First-principles data

Formula; Symmetry; Functional; Principal component of the electric field gradient at the arsenic nucleus [10²¹ V/m²]; As quadrupolar asymmetry parameter ηQ; Nuclear quadrupole resonance frequency of arsenic-75 [MHz]; Nuclear quadrupole coupling constant (NQCC) of ⁷⁵As [MHz]
Cs₂GeAs₂; Ibam, no. 72; r2SCAN; -23.43; 0.71; 95.2; 176.2